Simulation summary

monoclinic SnZrS$_4$ in C2/m by r²SCAN+rVV10 => electron mass parallel to the c-axis 0.26 m₀, electron effective mass along the b axis 0.49 m₀, electron effective mass m* parallel to the reciprocal axis a* 2.6 m₀
monoclinic ZrSc$_2$K$_2$Se$_6$ in C2/m by r²SCAN+rVV10 => electron effective mass along the b axis 0.56 m₀, electron effective mass along a 0.58 m₀, electron effective mass perpendicular to the ab plane 1.9 m₀
orthorhombic Zn$_3$Rb$_2$GeP$_4$ in C222 by r2SCAN => electron effective mass along a 0.19 m₀, electron mass parallel to the c-axis 0.19 m₀, electron effective mass along the b axis 3.8 m₀
monoclinic C$_4$H$_{12}$F$_6$N$_2$Si in C2/c by r²SCAN+rVV10 => effective mass of electrons at an angle of 13° to the normal of the ab plane 0.79 m₀, electron effective mass along the b axis 1.0 m₀, electron effective mass at 13° from the a axis 2.2 m₀
Li2PbGeSe4 in Cm by r2SCAN => electron mass parallel to the c-axis 0.19 m₀, electron effective mass along the b axis 0.70 m₀, electron effective mass m* parallel to the reciprocal axis a* 0.98 m₀
AuScO2 in R-3m by r2SCAN => conduction-band effective mass parallel to the ab plane 1.0 m₀, electron mass parallel to the c-axis 0.36 m₀
K4TlCl5 in I4/m by r²SCAN+rVV10 => conduction-band effective mass parallel to the ab plane 46 m₀, electron mass parallel to the c-axis 0.23 m₀
monoclinic Sm$_2$LaTl$_3$S$_6$ in C2/m by r²SCAN+rVV10 => electron effective mass along a 0.76 m₀, electron effective mass along the b axis 0.88 m₀, electron effective mass perpendicular to the ab plane 4.5 m₀